Calculated properties

| formula | symmetry | system | theory | remark | formation enthalpy [eV/atom] |
|---|---|---|---|---|---|
| Na$_{2}$GeO$_{3}$ (sodium metagermanate) | Cmc2$_{1}$ | - | r2SCAN meta-GGA | - | -1.99 |
| ordered CsSnBr$_{0.5}$Cl$_{2.5}$ | I4/mmm | - | r2SCAN meta-GGA | - | -1.59 |
| ordered Mg$_{0.75}$Zn$_{0.25}$Se | Pm-3m | - | PBE+D3(BJ) | - | -1.07 |
| Ga$_{5}$YN$_{6}$ | Cm | - | DFT (PBE) | doubtful: it includes the strain energy of another functional's geometry | -0.54 |
| AuAg$_{2}$AsS$_{4}$ | P-42m | - | PET-OMat-S (machine-learned potential) | - | 0.00 |
| Li$_{2}$AgP | Cmcm | - | MACE-MPA-0 (machine-learned potential) | - | -0.44 |
| K$_{2}$HgSnBr$_{6}$ | P4/mmm | - | DFT (PBE) | - | -1.11 |
| Zr2TiMoSe8 | P2/m | - | PET-OMat-S (machine-learned potential) | doubtful: it includes the strain energy of another functional's geometry | -1.00 |
| AlBNP | P3m1 | - | DFT (PBEsol) | - | -0.82 |
| InGaAlAs$_{3}$ | Cm | Cm site ordering, fraction of unlike pairs = 57% | DFT (PBEsol) | doubtful: it includes the strain energy of another functional's geometry | -0.30 |
| GaAl$_{5}$N$_{6}$ | P3m1 | - | PW91 | doubtful: it includes the strain energy of another functional's geometry | -1.25 |
| YMnS3 | Pm-3m | - | PET-OMat-S (machine-learned potential) | - | -0.93 |